Computed values

Within r2SCAN+U+rVV10, MnTcBr6 in Imm2 is found to have a maximum local moment m_max of 4.45 μ_B, a μ_0M of 0.00 T and an energy gain of the FM state over the most stable alternative spin configuration of -76 meV per magnetic atom.
Na2Cr3Si2O8 in I4, tetragonal was studied in r2SCAN+U, where its cell volume per atom equals 12.2 Å³ per atom.
rock-salt BeO was studied in HSE06, where its calculated VBM–CBM gap equals 10.39 eV. As measured, BeO (P63mc) has a band gap of 10.6 eV.
CsIF in I4/mmm, tetragonal was studied in HSE06, where its calculated minimum vertical gap between the valence and conduction bands equals 2.94 eV.
Within r²SCAN, AcAl2Si2 in I4/mmm is found to have a mass density of 5.40 g/cm3, a ΔE vs. competing phases of 45 meV per atom, a cohesive energy of 4.37 eV/atom and a N(E_F) of 0.37 per eV per atom.
Within r²SCAN, a NbTc(211) slab in Pm-3m, cubic is found to have an E_vac − E_F of 3.79 eV.
La3ThPSe5 in P2_1/m, monoclinic was studied in r2SCAN+rVV10, where its mass density equals 6.55 g/cm3, its ΔE vs. competing phases equals 26 meV per atom and its cohesive energy equals 5.80 eV/atom.
Within r2SCAN+U, cubic double perovskite Sr2MnMoO6 in Fm-3m, cubic is found to have a formation energy of -2.62 eV/atom.
Within r²SCAN, ZrTaS3 in P6_322, hexagonal is found to have a modulus of rigidity (G) of 66 GPa and a modulus of elasticity in tension of 163 GPa.
CsBiAlF7 in P3, trigonal was studied in r²SCAN, where its calculated VBM–CBM gap equals 5.76 eV.
Within r2SCAN+rVV10, SnS2 in I-42d, tetragonal is found to have a formation energy of -0.41 eV/atom. In experiments on SnS2 (P-3m1), the formation enthalpy is -167 kJ/mol (298 K).
ordered Cs0.6K0.4Au in R-3m, rhombohedral was studied in r²SCAN, where its formation energy equals -0.31 eV/atom.